monoclinic zirconium(IV) oxide (No. 14), carbon dopant on an oxygen site paired with a scandium dopant on a zirconium site, charge +1, spin 1, on the O site with 3 Zr at a mean 2.09 Å, about C1 symmetry, nucleus: Zr with 6 O at 2.10 to 2.23 Å and 1 C at 2.37 Å, 2.37 Å from the atom with the most spin by HSE06 hybrid DFT → e²qQ/h (⁹¹Zr) -38.9 MHz, asymmetry parameter η 0.14, Voronoi spin population of the atom 0.087 electrons, site-projected net spin of s character (PAW sphere) 0.015 electrons, net p-electron spin within the atom's projector augmented-wave sphere 0.006 electrons, atomic d spin population ρd (PAW sphere) 0.049 electrons